Computed values

1. Zn2MgSe2Te (P3m1): PBEsol+D3(BJ) (remark: doubtful: it includes the strain energy of another functional's geometry) E_form -0.6 eV atom⁻¹
2. FeMn2Si (Pmmm): PBEsol (remark: doubtful) total magnetic moment per atom 0.5 μ_B/atom
3. Ti3Ir (Fm-3m): HSE06 (remark: without LO-TO splitting) ω_max(Γ) 217 1/cm
4. W3V (P4/mmm): WC volume 15 Å³ per atom